Computed values

MS2 predicts that Ba2AuCuP2 [P-6m2] (6 GPa) has a density of states within about 0.2 eV of the Fermi level of 0.158 states/eV per atom. DFT (LDA) predicts that TiCo4Pt [F-43m] (-1% biaxial strain parallel to (111)) has a density of states within about 0.2 eV of the Fermi level of 1.656 states/eV per atom, a spin polarisation near the Fermi level of -58.13 %, a largest spin moment on one atom of 1.202 μB, a magnetocrystalline anisotropy (positive for an easy axis) of 0.051 meV/atom, a magnetocrystalline anisotropy per volume (positive for an easy axis) of 0.726 MJ/m³ and an orbital moment of the most magnetic element of 0.032 μB. HSE12 gives In2O2Te [I4/mmm] (in the unit cell of Bi2O2Te) a density of states within about 0.2 eV of the Fermi level of 0.189 states/eV per atom. Experiment gives Ta (Im-3m) a shear modulus of 70 GPa. Experiment gives Ta (body-centered cubic, Im-3m) a Young's modulus of 186 GPa (298 K). BLYP predicts that Ta [Fd-3m] has a density of states within about 0.2 eV of the Fermi level of 1.228 states/eV per atom, a shear modulus (Hill average) of 53.15 GPa, a Young's modulus (Hill average) of 145.8 GPa, an elastic constant C11 of 256.9 GPa, an elastic constant C12 of 154.8 GPa and an elastic constant C44 of 54.59 GPa. rev-vdW-DF2 gives IrPb2 [Fm-3m] a density of states within about 0.2 eV of the Fermi level of 0.407 states/eV per atom and a mean Fermi velocity of 7.525 10⁵ m/s. WC predicts that Ta4Sb2AsP [P-3m1] has a density of states within about 0.2 eV of the Fermi level of 0.558 states/eV per atom. WC predicts that RuPd3 [Pm-3m] has a density of states within about 0.2 eV of the Fermi level of 1.528 states/eV per atom, a shear modulus (Hill average) of 97.39 GPa, a Young's modulus (Hill average) of 257.2 GPa, an elastic constant C11 of 319.9 GPa, an elastic constant C12 of 198.6 GPa and an elastic constant C44 of 133.7 GPa. DFT-PBEsol gives Mg2Pt4B [Cmmm] (at 3 GPa) a density of states within about 0.2 eV of the Fermi level of 0.296 states/eV per atom.